DFT results

a free-standing (0001) film of 6 cation layers cut from wurtzite (P63mc) GaN (2×2 cell, with 2 × (OH⁻ added on the positive face and H⁺ added on the negative face) per 35 Å² cell) was studied in r²SCAN+rVV10 (remark: not checked against measurements; includes the effect of the field from its faces' net charge), where its excess normal force per unit width per face along the 6.37 Å cell edge (positive in tension) equals -1.20 N/m, its excess stress per surface transverse to the 6.37 Å cell edge (positive values tensile) equals -0.49 N/m and its magnitude of the shear component of the excess stress per face along the 6.37 Å axis equals 0.59 N/m.